Computed values

Compound & System & Theory & Remark & Transition-state energy relative to the adsorbed state [eV] & Energy of the transition state above the separated reactants [eV] & Reverse reaction barrier [eV] & ΔE‡_overall, largest rise from any state to a subsequent one [eV] \\
\hline
hydroxylated α-cristobalite SiO2(101) with 4.9 single silanols per nm² & reaction O-SiMe2Cl* + O3 → O-SiMeCl(OOOMe)* (oxidant's insertion; following O-H* + SiMe2Cl2 → O-SiMe2Cl* + HCl; the grafted Si is bonded to one O of the surface), 1.63 nm² surface cell & ωB97M-V//r2SCAN+rVV10 & not checked against measurements; one determinant describes ozone poorly & 1.27 & 1.19 & 4.22 & 1.27 \\